Calculated properties

Task: estimate the DFT-r2SCAN result for a neutral germanium-on-silicon antisite (Ge_Si) in tetragonal Ru2La2GeSi [P4mm] (24 atoms per supercell).
Answer: mean outward relaxation of the nearest neighbours around the defect 0.013 Å and maximum change in position of a host atom 0.026 Å

Task: estimate the HSE12 result for the (010) orthorhombic Ca2PF surface [Pmmn] (10.6-Å-thick slab).
Answer: E_vac − E_CBM 1.86 eV

Task: estimate the DFT-r2SCAN result for tetragonal AgLuFr2Br6 [I4/mmm].
Answer: unit-cell edge length a 7.933 Å and cell parameter along the c axis 11.22 Å

Task: estimate the DFT-PBEsol result for the (001) monoclinic SnGe5 surface [P2_1/m] (hydrogen-terminated film, 10.1 Å thick).
Answer: calculated Eg 0.00 eV

Q: What does rMS-RPBEl give for germanium on the bismuth site (Ge_Bi) in tetragonal Bi2MnS4 [I4_1/amd] (on 1 of 8 sublattice sites) (remark: doubtful)?
A: The net μ_spin per cell is 0.040 μB and the largest local magnetic moment (spin contribution) is 4.181 μB.

Q: What does DFT-HSE06 give for Sb substituting for W (site 3 of 3) in V2W3C2N3 [P3m1] (1 in 12)?
A: The electronic density of states near the Fermi level (within about 0.4 eV) is 0.176 states/eV per atom.

Q: What does DFT-HSE06 give for ZrPtIn5 [P4/mmm]?
A: The electronic density of states near the Fermi level (within about 0.4 eV) is 0.370 states/eV per atom.

Task: estimate the DFT (LDA) result for a neutral thallium monovacancy (V_Tl) in rhombohedral GaTlF6 [R-3] (supercell size: 32 atoms, reference: pure elements) (remark: doubtful: it includes the strain energy of another functional's geometry).
Answer: defect formation enthalpy ΔHf 11.51 eV

Task: estimate the DFT-PBEsol result for the (001) surface of MnFe2 [Fmmm] (6.0 Å film).
Answer: magnetic moment per atom 1.71 μ_B/atom

Q: What does DFT-PBEsol give for the (101) tetragonal WHf2Si2 surface [P4/mbm] (13.0-Å-thick slab)?
A: The calculated Eg is 0.00 eV.

Task: estimate the DFT-HSE06 result for the (001) surface of Au8AgIn2 [Immm] (17.7 Å film) (remark: doubtful: it includes the strain energy of another functional's geometry).
Answer: surface energy 0.84 J/m²

Q: What does PBEsol+SOC give for orthorhombic CeGaO3 (cerium gallate) [Pnma]?
A: The magnetic moment per atom is 0.19 μ_B/atom.

Task: estimate the DFT-PBEsol result for a neutral Cu-on-P antisite in Cu7P [Fm-3m] (32-atom cell, P-rich).
Answer: defect formation enthalpy ΔHf -0.16 eV

Task: estimate the DFT-r2SCAN result for CaRuRhAs2 [I-4m2].
Answer: unit-cell edge length a 4.079 Å, cell parameter along the c axis 11.19 Å, ρ 7.029 g/cm³, mean nearest-neighbour (NN) spacing 2.590 Å and minimum interatomic distance 2.426 Å

Task: estimate the SevenNet-l3i5 (machine-learned potential) result for orthorhombic Ag3Au [Cmcm].
Answer: formation energy from the elements -0.03 eV atom⁻¹

Q: What does WC give for a neutral I interstitial in Rb2CoI4 [P21/m] (28-atom cell)?
A: The net μ_spin per cell is 11 μB and the largest local magnetic moment (spin contribution) is 2.324 μB.